First-principles data

InGaZnO4 in P2/m, Se on O's site, Ga and Zn ordered in rows, charge +1, spin 1/2, on the O site with 2 Ga and 2 Zn at a mean 2.03 Å, about Cs symmetry, nucleus: In with 6 O at 2.12 to 2.27 Å, 3.44 Å from the atom with the most spin by r2SCAN on HSE06 geometries (remark: this charge is never the stable one; the isotropic part lacks core polarization) => indium-115 isotropic HFC constant -27.7 MHz, anisotropic ¹¹⁵In hyperfine interaction constant b (A∥ = a + 2b) -0.59 MHz
bixbyite indium oxide, O-Si pair (O$_\text{i}$–Si$_\text{In}$), charge +2, spin 1/2, on the In site with 6 O at a mean 2.19 Å, about C1 symmetry, nucleus: In with 6 O at 2.11 to 2.21 Å, 2.6 Å from the atom with the most spin by HSE06 (remark: the isotropic part lacks core polarization) => indium-115 isotropic HFC constant -18.8 MHz, anisotropic ¹¹⁵In hyperfine interaction constant b (A∥ = a + 2b) -0.60 MHz
zinc-blende indium phosphide in F$\bar{4}$3m, no. 216, In-site vacancy (VIn), charge -1, spin 1, about C2v symmetry, nucleus: In with 4 P at 2.55 to 2.57 Å, 2.56 Å from the atom with the most spin, mean of 6 alike by HSE06 (remark: a lower, rearranged state exists; the ground state is unsure; the isotropic part lacks core polarization) => indium-115 isotropic HFC constant -49.8 MHz, anisotropic ¹¹⁵In hyperfine interaction constant b (A∥ = a + 2b) 1.39 MHz